Simulation summary

| crystal | symmetry | system | method | result |
|---|---|---|---|---|
| Ca₃Pt₂Ga₄ | C2/m | aluminum incorporated on the platinum sublattice, sublattice concentration 1/6 | GGA-PBEsol | electronic density of states near the Fermi level (within about 0.4 eV) 0.492 states/eV per atom |
| CoNi | P6̄m2 | gold incorporated on the nickel sublattice, 12.5% Au substitution | optPBE-vdW | electronic density of states near the Fermi level (within about 0.4 eV) 1.176 states/eV per atom; spin polarization near the Fermi level -71.01 %; M_tot per cell 17.6 Bohr magnetons; maximum spin magnetic moment on a single atom 1.661 Bohr magnetons |
| TaNb₁₄Mo | P4/mmm | neutral niobium-site vacancy (site 5 of 5), 32-atom supercell | r²SCAN+SOC | electronic density of states near the Fermi level (within about 0.4 eV) 1.178 states/eV per atom |
| MgSc₃N | Pm3̄m | neutral magnesium-site vacancy, 35-atom supercell | r²SCAN | electronic density of states near the Fermi level (within about 0.4 eV) 0.753 states/eV per atom |